## thermal ALD of NiSi2 on Si-terminated NiSi2(111) from Ni(CH2CHCH2)Cp, then SiH3N(CH3)2, doses: 10 Pa for 2 s then 100 Pa for 10 s, with 5 s purges
a mean-field microkinetic model on optB88-vdW//rev-vdW-DF2 (worse than guessing on published processes) results
remark: this model missed its lab check; growth from the precursor alone may be false; the model has no sink for the precursor's carbon, so any that stays limits growth; self-limited growth, with solid SiC favoured
net Ni gain per ALD cycle at a substrate temperature of 200 °C: 4.5 atoms/nm²
net Si gain per ALD cycle at a substrate temperature of 200 °C: 9.0 atoms/nm²

## thermal ALD of Ni2Si on Ni-terminated δ-Ni2Si(100) (axes b < a < c) from NiCp2, then SiH4, doses: 10 Pa for 2 s then 100 Pa for 10 s, with 5 s purges
a mean-field microkinetic model on optB88-vdW//rev-vdW-DF2 (worse than guessing on published processes) results
remark: this model missed its lab check; the model has no sink for the precursor's carbon, so any that stays limits growth; saturation is unsure, as dense layers rebuild the surface; no growth of Ni2Si, with solid C favoured; that may be false, as this functional puts deposition too far uphill
net Ni gain per ALD cycle at a substrate temperature of 300 °C: 0.00 atoms/nm²
net Si gain per ALD cycle at a substrate temperature of 300 °C: 0.00 atoms/nm²
net Ni gain per ALD cycle at a substrate temperature of 400 °C: 0.00 atoms/nm²
net Si gain per ALD cycle at a substrate temperature of 400 °C: 0.00 atoms/nm²

## thermal ALD of NiSi on Ni/Si-terminated NiSi(111) from NiCl2, then SiCl4, then H2, doses: 10 Pa for 2 s then 100 Pa for 10 s then 100 Pa for 10 s, with 5 s purges
a mean-field microkinetic model on r2SCAN+rVV10//rev-vdW-DF2 (worse than guessing on published processes) results
remark: this model missed its lab check; growth from the precursor alone may be false; self-limited growth, off the film's composition
net Ni gain per ALD cycle at a substrate temperature of 300 °C: 1.2 atoms/nm²
net Si gain per ALD cycle at a substrate temperature of 300 °C: 0.00 atoms/nm²